Task: estimate the r2SCAN on r2SCAN+rVV10 geometries result for a surface Ti atom (bonded to 5 N, and to Cl of the adsorbate; level with the adsorbate-free surface's top heavy atom; one of 4 alike) beside intact adsorbed MoCl5 on pristine TiN(100) (adsorbate coverage of 0.86 per nm²) (remark: may be in another magnetic state).
Answer: ground-state QTAIM charge of Ti 1.87 e and Ti local magnetic moment (spin part, ground state) 0.01 μ_B

Task: estimate the DFT (LDA) result for rutile TiO2 with 1 Al for Ti and 1 Ta for Ti in 8 formula units (lowest arrangement found, (001) film at +2% biaxial strain, space group Cm, the ideal rutile cell's axes a ≤ b, single domain at 0 K and fixed strain) (remark: the same calculation in r2SCAN+rVV10 missed its lab check; the cell is polar, so this may be a frozen ferroelectric's response; undoped rutile TiO2 comes out much too soft).
Answer: minimum principal static relative permittivity 88.4, principal static dielectric constant ε_2 (ε_1 ≤ ε_2 ≤ ε_3) 121 and static dielectric constant κ along the highest-permittivity principal axis 137